Simulation summary

At the PBEsol on HSE06 geometries level, a Ga dangling bond (backed by two As and one O) with Si in place of the Ga (charge +1; spin moment 1 μB; 0.5 Å into the In0.5Ga0.5As from the interface; nearest its centre are Si at 0.0 Å, O at 1.6 Å and As at 2.4 Å) in a stack of Al2O3 on In0.5Ga0.5As(001) with cation termination (remark: atoms' shifts narrowly missed their lab check; one small model of the interface; the alloy is an ordered stand-in; the defect has rebonded away from its first site) shows a change in initial-state In 3d binding energy caused by the defect at one atom 4.3 Å from its centre of 0.23 eV, a change in initial-state As 3d binding energy caused by the defect at one atom 4.3 Å from its centre of 0.30 eV and a change in initial-state O 1s binding energy caused by the defect at one atom 4.4 Å from its centre of 0.19 eV.